* BiIn2NiPd(11-20) (P3m1), 6.7 Å thick film: DFT-r2SCAN density of electronic states g(E) within roughly 0.2 eV on either side of the Fermi level 0.499 states/eV per atom